At the PBEsol level, Sr2Ni3Sb4 (P-4m2) shows a volume per atom of 22.5 Å3/atom.
At the r2SCAN level, Pd2NiSi4 (C2/m) (-0.8% uniaxial strain along [100]) shows a density of states within about 0.2 eV of the Fermi energy of 0.324 states/eV per atom, a total energy per atom referenced to zero strain of 0.309 meV per atom and a uniaxial stress (tension positive) of -0.777 GPa.
According to rVV10, C2I4O2Pt2 (C2/c) (+0.8% biaxial strain in the (010) plane) (remark: doubtful) has a directional harmonic mean hole mass ⟨1/m_h*⟩⁻¹ of 2.082 mₑ.
At the LDA (VWN) level, Zr2Te (P6_3/mmc) shows a density of states within about 0.2 eV of the Fermi energy of 0.478 states/eV per atom.